| crystal | space group | method | remark | formation energy [eV per atom] |
|---|---|---|---|---|
| LiBiO$_2$ | No. 141 | MS2 | - | -1.35 |
| Na$_2$Ga$_2$S$_3$Se | No. 6 | GGA-PBE | - | -0.55 |
| AgInSn$_2$ | No. 187 | r²SCAN | - | 0.12 |
| Co$_2$Pd$_5$Cu$_{21}$ | No. 123 | GGA-PBE | - | -0.03 |
| W$_2$Se$_3$Te | No. 156 | optB88-vdW | doubtful: it includes the strain energy of another functional's geometry | -0.38 |
| Mn8Fe4B | Fd-3m | GGA-PBE | - | 0.24 |
| AlNb$_4$VN$_6$ | No. 156 | GGA-PBEsol | - | -1.19 |
| rhombohedral Ga1 Sc1 Se2 Te1 | R3m, #160 | GGA-PBEsol | doubtful: it includes the strain energy of another functional's geometry | -0.91 |